Computed values

At the SCAN level, B2 ZrRu (No. 221) shows an a-axis lattice constant of 3.255 Å. In experiments on it, a = 3.25 Å (CsCl type).